{"compound": "HgCd4STe4", "space_group": "R3m, No. 160", "method": "r2SCANh", "theoretical minimum direct band gap [eV]": 0.771}
{"compound": "3R-MoSSe", "space_group": "R3m", "system": "at 6 GPa", "method": "r2SCAN+D3(BJ)", "cell length a [angstrom]": 3.190, "cell length c [angstrom]": 17.82, "density ρ [g/cm³]": 6.567, "mean nearest-neighbour distance [angstrom]": 2.425, "shortest center-to-vertex distance in the Se coordination polyhedron [angstrom]": 2.501, "largest Se–ligand distance in the first coordination shell [angstrom]": 2.501}
{"compound": "Cd2PbS2Te", "space_group": "I-4m2, No. 119", "method": "DFT-PBEsol", "remark": "doubtful", "relative permittivity εr (electronic contribution, averaged over directions)": 7.508, "polarization-averaged long-wavelength refractive index": 2.740}
{"compound": "Ti3Te", "space_group": "P6_3/mmc, No. 194", "method": "r2SCAN+rVV10", "DOS within ~0.2 eV of EF [states/eV per atom]": 1.203}
{"compound": "TiV3C2N2", "space_group": "I4/mmm, No. 139", "method": "DFT-r2SCAN", "density ρ [g/cm³]": 5.839, "mean nearest-neighbour distance [angstrom]": 2.073, "cell length a [angstrom]": 4.146, "cell length c [angstrom]": 8.361, "average nearest-neighbor distance at the 6-coordinate V site [angstrom]": 2.077}
{"compound": "InGa2Al2As5", "space_group": "Imm2, No. 44", "method": "DFT-HSE06", "theoretical minimum direct band gap [eV]": 1.647}
{"compound": "Pb2CdSnSe4", "space_group": "R3m, No. 160", "system": "uniaxial strain ∥ [0001]: -0.8%", "method": "DFT-HSE06", "remark": "without LO-TO splitting", "top zone-centre optical mode [cm⁻¹]": 161}
{"compound": "Ca6ZrSe8", "space_group": "Fm-3m, No. 225", "system": "under an applied pressure of 1 GPa", "method": "DFT-PBEsol", "remark": "without LO-TO splitting", "top zone-centre optical mode [cm⁻¹]": 267}
{"compound": "Na", "space_group": "Im-3m, No. 229", "system": "under biaxial strain of -1.5% in the (111) plane", "method": "rVV10", "resistivity–mean free path product in the basal plane [10⁻¹⁶ Ω m²]": 13.37, "c-axis resistivity scaling figure of merit (ρ0λ) [10⁻¹⁶ Ω m²]": 13.39, "half-trace of the in-plane stress tensor (compression negative) [GPa]": -0.219}
{"compound": "K2NaYI6", "space_group": "R3, No. 146", "method": "DD-RSH-CAM", "theoretical bandgap [eV]": 5.91}
{"compound": "Ga3AlAsBi3", "space_group": "Pmm2, No. 25", "system": "cell parameters taken from Ga3AlAsSb3", "method": "BLYP", "DOS within ~0.2 eV of EF [states/eV per atom]": 0.034}
{"compound": "ZrNb2CN2", "space_group": "Imm2, No. 44", "method": "DFT-r2SCAN", "average volume per atom [Å^3/atom]": 11.4}
{"compound": "InGa3Sb4", "space_group": "P-43m, No. 215", "method": "DFT-PBEsol", "wavenumber of the lowest-lying optical phonon at the Brillouin zone centre (negative if imaginary) [cm⁻¹]": 42.61, "average κL at 300 K [W/(m K)]": 14.42, "average κL at 300 K (isotopically pure) [W/(m K)]": 14.57}
{"compound": "CsScS2", "space_group": "P-3m1, No. 164", "method": "DFT-PBEsol", "hole eff. mass (directional harmonic avg.) [m_e]": 0.477, "Voigt–Reuss–Hill shear modulus [GPa]": 28.66, "isotropic Young's modulus in the Voigt–Reuss–Hill (VRH) scheme [GPa]": 72.22, "elastic constant C11 [GPa]": 88.88, "elastic constant C12 [GPa]": 28.77}
{"compound": "Sc2AuIn", "space_group": "P4/mmm, No. 123", "system": "under an applied pressure of 0.5 GPa", "method": "DFT (LDA)", "theoretical bandgap [eV]": 0.00}
{"compound": "InAlPSb", "space_group": "R3m, No. 160", "method": "DFT-r2SCAN", "cell length a [angstrom]": 4.255, "cell length c [angstrom]": 42.00, "density ρ [g/cm³]": 4.456, "mean nearest-neighbour distance [angstrom]": 2.539, "shortest center-to-vertex distance in the Sb coordination polyhedron [angstrom]": 2.634, "largest Sb–ligand distance in the first coordination shell [angstrom]": 2.814}